Computed values

r²SCAN+U predicts that InCrO₄ in Cmcm, orthorhombic has a closest Cr–O contact distance of 1.65 angstrom and a closest In–O contact distance of 2.16 angstrom.

r²SCAN gives La₈AgSn₂ in C2/m, monoclinic a width of the energy range where the principal components of Re ε differ in sign of 0.00 eV and a mean imaginary part of the interband dielectric function from 800 to 2500 nm of 44.

r²SCAN predicts that SrLaON in Pmma, orthorhombic has a DOS effective mass md* of the conduction band of 0.43 m_e, a conduction band effective density of states Nc at 300 K of 7.1e+18 per cm³, a gap to the next-higher conduction band of 0.59 eV, an effective mass of a hole (m*h) of 0.70 m_e, a mh* (DOS) of 3.3 m_e and an effective valence band density of states (300 K) of 1.5e+20 per cm³.

r²SCAN gives Ca₅Mg₃ in I4/mcm, tetragonal a mean atomic volume of 35.5 A^3/atom.